DFT results

ZnO (zinc monoxide) (P6<sub>3</sub>mc, hexagonal), WZ, isotropic in-plane tensile strain in (0001), out-of-plane σ<sub>zz</sub> = 0; DFT-PBEsol; mean in-plane true stress (at 0.8% biaxial strain): 1.70 GPa; mean in-plane true stress (at 2% biaxial strain): 4.17 GPa; mean in-plane true stress (at 4% biaxial strain): 7.80 GPa; mean in-plane true stress (at 5% biaxial strain): 9.21 GPa; mean in-plane true stress (at 6% biaxial strain): 10.2 GPa; mean in-plane true stress (at 6.5% biaxial strain): 10.3 GPa
ZrN (zirconium(III) nitride) (Fm-3m, cubic), (111) equi-biaxial tensile straining with free Poisson relaxation perpendicular to the plane; RPBE; mean in-plane true stress (at 0.8% biaxial strain): 3.29 GPa; mean in-plane true stress (at 2% biaxial strain): 7.99 GPa; mean in-plane true stress (at 4% biaxial strain): 15.4 GPa; mean in-plane true stress (at 6% biaxial strain): 22.1 GPa; mean in-plane true stress (at 8% biaxial strain): 27.8 GPa; mean in-plane true stress (at 10% biaxial strain): 32.6 GPa